reaction Mo((CH3)3CN)2(N(CH3)2)2* → Mo((CH3)3CN)(N(CH3)2)2* + (CH3)3CN* on Mo(111)
functional: RPBE//rev-vdW-DF2
remark: this method puts whole depositions too far uphill
reaction energy for separately adsorbed reactants and products: -2.60 eV

theta-Al2O3, V_Al-H_i complex, ground-state structure at each charge state q
functional: HSE06
remark: the supercell may bias an open shell's anisotropy; not checked against measurements
algebraically smallest eigenvalue of Pij, the elastic dipole tensor, in the 0 charge state (positive if the crystal expands): -9.2 eV
second-largest principal component of the elastic dipole tensor for charge state 0 (positive if the defect expands the lattice): 1.0 eV
highest principal component of the elastic dipole tensor, P_max (charge state 0, positive for expansion of the host): 6.1 eV

HfCl4 on mono-Br-terminated Si(100)-(2×1), both dimer atoms carrying one Br each, coverage 0.85 × 10¹⁴ cm⁻², molecular state
functional: r²SCAN+rVV10
remark: not checked against measurements
binding energy to the surface (negative if bound): -0.37 eV

gas-phase reaction AlMeCl2 → AlCl2 + Me
functional: a collision-limit estimate on r²SCAN-D4//PBE0-D3(BJ)
remark: not checked against measurements
upper-limit estimate of log10(k∞ / s⁻¹) at T = 200 °C: -17.7
upper-limit estimate of log10(k∞ / s⁻¹) at T = 300 °C: -11.5
upper-limit estimate of log10(k∞ / s⁻¹) at T = 400 °C: -7.1

dried amorphous SiO2, with strained, exposed Si and 1.4 free OH per nm², reaction O-H* + AsH3 → O-AsH2* + H2, 1.45 nm² cell, gas at 10 Pa
functional: transition-state theory on r²SCAN+rVV10
remark: this method missed its lab check on sticking probabilities; one patch of a glass that a learned potential made; the slab has a lower form; with estimated vibrations
log10 of the net rate per site in s⁻¹ at 150 °C, for this reaction in the absence of competing ones: -24.9
log10 of the net rate per site in s⁻¹ at 250 °C, for this reaction in the absence of competing ones: -19.8
log10 of the net rate per site in s⁻¹ at 350 °C, for this reaction in the absence of competing ones: -16.4
log10 of the net rate per site in s⁻¹ at 450 °C, for this reaction in the absence of competing ones: -13.9

Nd-doped monoclinic HfO2 (P21/c) with Nd on 6.25% of cation sites and charge-compensating vacancies on 1.56% of O sites, film constrained in plane to the (001) net of the polar phase, biaxially strained by +2%, own lowest-energy orientation, alloy modeled by one Hf30Nd2O63 SQS
functional: r²SCAN+rVV10
remark: not checked against measurements
pseudocubic lattice parameter, shortest axis: 5.141 Å
middle pseudocubic lattice parameter: 5.142 Å
longest cell edge in the pseudocubic setting: 5.363 Å

rock-salt TiN, Sn_Ti defect
functional: RPBE
remark: not checked against measurements
elastic dipole P, with Pij = P δij (positive for expansion of the host): 12.6 eV

polar orthorhombic (Pca21) ZrO2 with La on 6.25% of the cation sites and compensating vacancies on 1.56% of the O sites, (111) film at -2% biaxial strain, one quasi-random Zr30La2O63 cell
functional: PBEsol
remark: not checked against measurements
a-axis lattice constant: 5.238 Å
b lattice parameter: 5.054 Å
lattice parameter c: 5.108 Å

reaction BFCl(g) → BF(g) + Cl(g)
functional: B2GP-PLYP-D3(BJ)//ωB97X-D3(BJ)
remark: not checked against measurements
bond dissociation energy (BDE) at 0 K: 2.89 eV

amorphous InGaZnO4 (cooled at 270 K/ps), O atom (bonded to 2 In, 1 Ga and 1 Zn at 1.96 to 2.23 Å), defect-free, quenched sample 7
functional: LAK on r²SCAN geometries
remark: such values missed their lab check; a learned potential made the glass
¹⁷O quadrupole coupling constant (C_Q): -3.94 MHz

sudburyite (PdSb), r2SCAN lattice parameters and atomic positions
functional: r²SCAN + SOC + Boltzmann transport with a constant mean free path
remark: the same calculation in r2SCAN missed its lab check
Hall carrier density at 295 K from the absolute value of the average Hall coefficient: 6.95 ×10²² cm⁻³
Hall mobility per nanometre of carrier mean free path (T = 295 K): 0.851 cm2/V·s

surface reaction CH3CHC_ads → CH2CHC_ads + H_ads on single-crystal Ru(10-11)
functional: harmonic transition-state theory on r²SCAN+rVV10//rev-vdW-DF2
remark: the same calculation in rev-vdW-DF2 missed its lab check on barriers
lg(k_fwd/s⁻¹) at 200 °C: 11.2
lg(k_fwd/s⁻¹) at 300 °C: 11.4
lg(k_fwd/s⁻¹) at 400 °C: 11.6
log₁₀(k_−1/s⁻¹), reverse step, per site with θ = 1 for each reacting adsorbate, T = 300 °C: 5.7

(CH3)3CN(ads) on Si-terminated t-MoSi2(112) (N precoverage = 7.3 nm⁻²), lateral cell area: 1.24 nm²
functional: rev-vdW-DF2
remark: the surface itself rearranges; an adsorbed state may be short-lived; the layer has a lower arrangement that the search missed; may include a further rebuilding of the surface
net Bader charge of the adsorbate: -1.38 e
change in work function due to adsorption: -0.49 eV
highest harmonic wavenumber of the adsorbate: 3018 cm⁻¹

rhombohedral KZrS2 [R-3m, rhombohedral], r2SCAN lattice parameters and atomic positions
functional: r²SCAN + SOC
remark: the lattice has imaginary phonons at 295 K in one or more functionals
ρ₀λ product along a (constant mean free path approximation): 13.7 ×10⁻¹⁶ Ω m²
ρλ along the c axis at constant λ: 225 ×10⁻¹⁶ Ω m²
ρ×λ figure of merit (constant mean free path, from the isotropic average of the conductivity tensor): 20.0 ×10⁻¹⁶ Ω m²

clean C54-TiSi2(001) surface, reaction Ru(tmm)(CO)3 → Ru(tmm)(CO)2* + CO* (Ru(tmm)(CO)3 = tricarbonyl(trimethylenemethane)ruthenium) at a full inhibitor layer of aniline (bound by aniline → C6H6N* + H*; 4.5 per nm²), less one molecule per cell,, 1.57 nm² supercell, gas pressure 10 Pa
functional: transition-state theory on rev-vdW-DF2//r²SCAN+rVV10
remark: not checked against measurements; a spectator ligand has slipped on or left its metal; from a constrained structure, not a true saddle; other bonds change too; the inhibitors move aside, over an unknown barrier; the slab has a lower form; the top may be a constrained point on the way into the layer; with estimated vibrations
activation energy for reaction out of the adsorbed state from the Arrhenius equation at 250 °C: 1.33 eV
base-10 logarithm of the unimolecular rate constant from the adsorbed state in s⁻¹ at 250 °C: -1.4
log10 of the back-reaction rate constant in s⁻¹ at 250 °C: 10.2
log10(r_fwd / s⁻¹) per site at 250 °C, reverse reaction neglected: -10.4

monoclinic HfO2 of space group P21/c doped with Y (3.12% of cation sites) and Gd (3.12% of cation sites), compensated by vacancies on 1.56% of O sites, no applied stress, one SQS realization with cell contents Hf30YGdO63
functional: HSE06
εr^S (static, mean): 17.0
lowest principal static dielectric constant at constant strain: 14.5
intermediate principal clamped static permittivity ε^S: 17.5
highest principal component of the static clamped-strain permittivity: 18.8